Calculated properties

MoPt$_{8}$ in I4/mmm / PET-OMat-S (machine-learned potential) (remark: without LO-TO splitting) / highest Γ-point phonon frequency: 177 cm-1
(110)-oriented Fe$_{5}$O$_{8}$ surface in C2/m, 4.8 Å thick film / PBEsol+DMFT / largest persistent d-electron local moment in the paramagnet: 4.722 μ_B / highest instantaneous on-site magnetic moment of the d electrons: 4.748 μ_B
Te in P3121, (0001) surface, 9.9 Å film / PBEsol+D3(BJ) / calculated electronic band gap: 0.0 eV [measured: bulk Te (P3121): band gap = 0.33 eV (298 K)]
La$_{3}$B$_{2}$N$_{4}$, film, in (100) orientation,, ~7 Å thick / hybrid DFT (HSE06) / DOS within ~0.2 eV of E$_{F}$: 0.263 states/eV per atom
Mg3Ru3Ga2B in P31m, Hg substituting for Ga, 1 in 6 / PET-MAD-S 1.6 (machine-learned potential) / ΔE$_{sub}$: 1.0 eV
δ-Pd2Al3 in P-3m1, Ni substituting for Al (11-fold site), 1 in 27 / DFT (r2SCAN) / length of lattice vector a: 4.202 angstrom / c: 5.174 angstrom / ⟨d⟩ from the doped site to its 11 NNs: 2.746 angstrom / relative change in mean atomic volume: -0.489 %
GeSi$_{2}$C$_{2}$Sn in P6$_{3}$mc, As-for-Sn substitution (As$_{\mathrm{Sn}}$), on 1 of 8 sublattice sites / HSE03 / DOS within ~0.4 eV of E$_{F}$: 0.136 states/eV per atom
Sr$_{2}$MnPt$_{7}$P$_{3}$ in F222, Sb-for-P substitution (Sb$_{\mathrm{P}}$) (4-fold site), on 1 of 6 sublattice sites / MACE-MPA-0 (machine-learned potential) / ΔE$_{sub}$: 1.0 eV